| formula | space group | case | experimental value | functional | calculated band gap [eV] |
|---|---|---|---|---|---|
| PtNiGeSi | No. 31 | shear strain of +1.5% between the [100] and [010] directions | - | DFT-PBEsol | 0.00 |
| Lu | P63/mmc | - | band gap 0 eV (a metal, no gap) | MS2 | 0.00 |
| CrVSe2Te2 | P-6m2 | +1.5% biaxial strain in the (0001) plane | - | DFT-PBE | 0.00 |
| Pb3HfSn2O9 | No. 65 | - | - | DFT-PBEsol | 2.59 |
| B1 lead selenide | - | - | band gap 0.28 eV (cubic) | GW (G0W0@PBE) | 0.59 |
| rutile (titanium dioxide) | - | +3% (100) biaxial strain, out-of-plane dimension fixed | unstrained TiO2 (rutile, P42/mnm): band gap 3.0 eV (direct) | PBE0 | 3.97 |
| Hf2TiCN2 | I4mm | - | - | DFT-PBE | 0.00 |
| ZrMoPd6 | No. 25 | lattice fixed to that of ZrMoNi6 | - | DFT-PBE | 0.00 |
| Ti5AlI2 | No. 139 | -2% [001] uniaxial strain | - | PBE+D3(BJ) | 0.00 |
| YScAlN3 | No. 38 | external pressure of 8 GPa | - | PBE0 | 2.17 |
| LiZn2Pt | No. 225 | - | - | DFT-PBEsol | 0.00 |
| InMnO3 | No. 62 | - | - | DFT-PBE | 0.00 |